Computed values

rev-vdW-DF2 run on the reaction TaNCl3* → TaNCl2* + Cl* on N-terminated ε-TaN(10-11) finished: length of the breaking Ta-Cl bond in the transition state = 2.92 Å, absolute value of the transition-state imaginary frequency, frozen slab = 27 cm^-1, net atomic Bader charges summed over the adsorbate in the transition state = -1.04 e, zero-point vibrational energy correction to the forward reaction barrier = -0.01 eV
rev-vdW-DF2 run on adsorbed TaCl5 + adsorbed H → adsorbed TaCl4 + adsorbed HCl on Si-terminated TaSi2(10-12) finished: length of the breaking Ta-Cl bond in the transition state = 2.81 Å, r(Cl···H) of the newly forming bond in the transition structure = 1.53 Å, absolute value of the transition-state imaginary frequency, frozen slab = 691 cm^-1, net atomic Bader charges summed over the adsorbate in the transition state = -0.82 e, zero-point vibrational energy correction to the forward reaction barrier = -0.10 eV